{"formula": "Hf2WCu", "sg": "P4/mmm", "xc": "PBEsol", "electronic DOS in a window of about ±0.2 eV centered on the Fermi energy [states/eV per atom]": 0.874, "average Fermi velocity [10⁵ m/s]": 4.045, "Voigt–Reuss–Hill shear modulus [GPa]": 60.37, "Hill Young's modulus E_H [GPa]": 160.3, "c11 [GPa]": 235.4, "c12 [GPa]": 142.2}
{"formula": "MnGa2Al6", "sg": "P-62m", "xc": "r2SCAN", "remark": "doubtful", "electronic DOS in a window of about ±0.2 eV centered on the Fermi energy [states/eV per atom]": 0.298}
{"formula": "NbMoSe3Te", "sg": "P3m1", "xc": "r2SCAN", "electronic DOS in a window of about ±0.2 eV centered on the Fermi energy [states/eV per atom]": 0.513}
{"formula": "TiCr2SiC4", "sg": "P3m1", "xc": "r2SCAN", "electronic DOS in a window of about ±0.2 eV centered on the Fermi energy [states/eV per atom]": 0.337}
{"formula": "B11 TiAu", "xc": "rSCAN", "electronic DOS in a window of about ±0.2 eV centered on the Fermi energy [states/eV per atom]": 0.490, "average Fermi velocity [10⁵ m/s]": 4.404}
{"formula": "Cu2HgSnSe2Te2", "sg": "Fmm2", "case": "under uniaxial strain of +1% in the [010] direction, other dimensions fixed", "xc": "optB88-vdW", "electronic DOS in a window of about ±0.2 eV centered on the Fermi energy [states/eV per atom]": 0.145, "energy difference ΔE with respect to the unstrained lattice [meV atom⁻¹]": 0.670, "uniaxial stress σ (positive in tension) [GPa]": 0.671}
{"formula": "CaNiSiGe2", "sg": "I4mm", "xc": "AM05", "electronic DOS in a window of about ±0.2 eV centered on the Fermi energy [states/eV per atom]": 0.322}
{"formula": "HfV3", "sg": "Fm-3m", "xc": "WC", "electronic DOS in a window of about ±0.2 eV centered on the Fermi energy [states/eV per atom]": 1.828, "average Fermi velocity [10⁵ m/s]": 3.362}